DFT results

When an isolated [100] wire in vacuum, 0.83 nm in diameter, of ditantalum silicide [#140] (21-atom Ta₁₄Si₇ repeat unit, axial transport at 300 K) is calculated with PBEsol + non-self-consistent spin-orbit coupling on rescaled r2SCAN geometries (remark: not checked against measurements; functionals differ widely on its moments), the ballistic conductance is 1.93 G₀, the ballistic conductance per cross-sectional area is 0.277 ×10¹⁵ S/m², the ratio to the bulk's ballistic conductance per area is 1.08 and the ratio to the bulk's conductivity (at the same constant relaxation time) is 0.607.

When an isolated [21̄1̄0] wire in vacuum, 1.16 nm in diameter, of titanium [#194] (longitudinal transport at 300 K, 18 atoms per period) is calculated with r2SCAN meta-GGA (remark: not checked against measurements; partly reconstructed from the ideal cut; a lower magnetic state may have been missed; magnetic here, unlike the bulk, perhaps spuriously), the ballistic conductance (Fermi level shifted by -0.2 eV) is 9.35 G₀, the ballistic conductance (Fermi level shifted by -0.1 eV) is 9.74 G₀, the ballistic conductance (Fermi level shifted by +0.1 eV) is 8.00 G₀ and the ballistic conductance (Fermi level shifted by +0.2 eV) is 8.70 G₀.

When an isolated [100] wire in vacuum, 2.05 nm in diameter, of niobium [#229] (longitudinal transport at 300 K, 60 atoms per period) is calculated with r2SCAN meta-GGA (remark: not checked against measurements; the k-mesh may miscount a channel), the ballistic conductance is 50.6 G₀, the ballistic conductance per cross-sectional area is 1.19 ×10¹⁵ S/m², the ratio to the bulk's ballistic conductance per area is 0.622 and the ratio to the bulk's conductivity (at the same constant relaxation time) is 0.469.

When a free-standing 0.97 nm diameter [10-10] nanowire of TaSi2 [P6222] (42 atoms per repeat, as Ta14Si28, 300 K, current along the wire) is calculated with PBEsol on rescaled r2SCAN geometries (remark: not checked against measurements; partly reconstructed from the ideal cut), the ballistic conductance is 3.01 G₀, the ballistic conductance per cross-sectional area is 0.321 ×10¹⁵ S/m², the ratio to the bulk's ballistic conductance per area is 0.893 and the ratio to the bulk's conductivity (at the same constant relaxation time) is 0.512.